With scalar-relativistic ωB97M-V, we obtain for a neutral Ar atom interacting with a neutral Ge atom in vacuum (most stable electronic state found, E = 0 for the dissociated atoms) (remark: not checked against measurements) a potential energy of interaction with the atoms 1.1 Å apart of 67.99 eV, a potential energy of interaction with the atoms 1.2 Å apart of 45.70 eV, a potential energy of interaction with the atoms 1.3 Å apart of 30.63 eV, a potential energy of interaction with the atoms 1.4 Å apart of 20.56 eV, a potential energy of interaction with the atoms 1.5 Å apart of 13.85 eV and a potential energy of interaction with the atoms 1.6 Å apart of 9.373 eV.